Simulation summary

HSE gives an O vacancy with added 2 H near the interface of SiO2 on Si(001) (model 3) (z = 0.3 Å into Si, with z = 0 at interface 1) (remark: one site in one model; shallow levels aren't counted) a stable charge across the gap of Si of 0.00 e. r²SCAN predicts that an O vacancy with added H near the interface of HfSiO4 on Si(001) (0.4 Å into the amorphous HfSiO4 from interface 1, the upper (001) face of Si against HfSiO4) (remark: one site in one model; shallow levels aren't counted) has a stable charge across the gap of Si of 1 e. HISS predicts that B on Si's site near the interface of HfO2 on Si(001) (8.6 Å into the Si from interface 1, the upper (001) face of Si against HfO2) (remark: one site in one model; shallow levels aren't counted) has a stable charge across the gap of Si of -1 e.